NiAuIn4 (space group P4/mmm), (101) surface, 3.7 Å film
functional: DFT-PBEsol
surface energy: 0.78 J/m²

tetragonal FeTi2 (space group I4/mmm)
functional: r2SCAN+rVV10
computed band gap: 0.00 eV

tetragonal Al3Zn5La2 (space group P-4m2), He_{i}⁰ defect, vs. pure elements, 30 atoms/cell
functional: DFT-r2SCAN
formation energy: 1.84 eV

hexagonal SnPdSc (space group P-62c), Ni_{Pd} defect (10-fold site), substitution level 1/12
functional: vdW-DF3-opt2
density of states within about 0.4 eV of the Fermi level: 0.422 states/eV per atom